Calculated properties

DFT (r2SCAN) run on TaMoCN (space group P3m1) finished: lattice parameter a = 2.935 angstrom, c-axis length = 22.99 angstrom, theoretical density = 11.73 g/cc, mean nearest-neighbour distance = 2.199 angstrom, shortest N–neighbor distance in the first coordination shell = 2.172 angstrom, distance from N to its farthest first-shell neighbor = 2.257 angstrom
DFT (r2SCAN) run on ordered CuCo2Sn0.75Si0.25 (space group R-3m, no. 166), at 2 GPa finished: near-Fermi-level density of states (DOS, window half-width ≈ 0.4 eV) = 0.910 states/eV per atom, electron spin polarization in an energy window around EF = -52.98 %, largest on-site spin moment = 1.124 μ_B
DFT (PBEsol) run on BeCu2GeSe4 (space group I-42m) finished: E_form = -0.34 eV per atom
DFT (r2SCAN) run on TlGeP (space group P3m1, no. 156) finished: theoretical density = 6.563 g/cc, mean nearest-neighbour distance = 2.491 angstrom, lattice parameter a = 4.177 angstrom, c-axis length = 10.32 angstrom, mean distance between the thallium site and the 4 closest atoms = 2.608 angstrom
rev-vdW-DF2 run on HfSe2 (space group R-3m, no. 166) finished: calculated Eg = 0.25 eV [experiment: HfSe2 (phase not stated): band gap 1.13 eV (single crystal, 298 K, indirect, E perpendicular to c, optical transmission)]
DFT (r2SCAN) run on HfTiP (space group P-62m, no. 189), +1% uniaxial strain along [11-20], other dimensions held finished: mean nearest-neighbour distance = 2.590 angstrom, shortest Hf–neighbor distance in the first coordination shell = 2.736 angstrom, distance from Hf to its farthest first-shell neighbor = 3.039 angstrom
DFT (r2SCAN) run on Mn2FeAl3 (space group P4/mmm, no. 123), -1% biaxial strain in the (001) plane finished: calculated Eg = 0.00 eV
PET-OMAD-S (machine-learned potential) run on HgZn2Te3 (space group Imm2, no. 44) (remark: without LO-TO splitting) finished: ω_max(Γ) = 185 cm-1